Computed values

GGA-PBEsol run on (100)-oriented Y5SiSe5 surface [C2/m], t_film = 6.1 Å finished: workfunction = 3.59 eV
SOGGA run on HfNbSn2S8, neutral Sn vacancy (VSn) (site 2 of 2) in a sheet, 36-atom supercell (remark: doubtful) finished: workfunction = 6.23 eV
vdW-DF3-opt2 run on (110)-oriented LaNiGe2 surface [Pnma], t_film = 9.0 Å finished: workfunction = 3.94 eV
DFT-LDA run on Ti5In2Bi [I4/mmm], (100) surface, 8.4 Å film finished: workfunction = 4.24 eV
GGA-PBEsol run on Al [P4132], (001) surface, 10.4 Å film finished: workfunction = 4.08 eV [experimental value: Al (fcc, Fm-3m): work function 4.41 eV ((001) face)]
TM run on (001)-oriented Sc5CN4 surface [I4/m], t_film = 9.0 Å finished: workfunction = 4.11 eV
GGA-PBEsol run on (110)-oriented MnCu2Ga surface [Fm-3m], t_film = 4.1 Å finished: workfunction = 4.56 eV
optB88-vdW run on (10-11)-oriented Y4Ir2Pd surface [R-3m], t_film = 4.1 Å finished: workfunction = 2.60 eV
HSE run on ZrNi2Si2 [I4/mmm], (100) surface, 5.6 Å film finished: workfunction = 4.56 eV
GGA-PBEsol run on ScHfZr2 [Pnma], (001) surface, 6.4 Å film finished: workfunction = 3.24 eV
HSE run on (11-20)-oriented Sc2Ir3Zn surface [P-3m1], t_film = 13.3 Å finished: workfunction = 4.29 eV
r²SCAN+SOC run on BaMgAu2Zn [I-4m2], (100) surface, 6.5 Å film finished: workfunction = 3.33 eV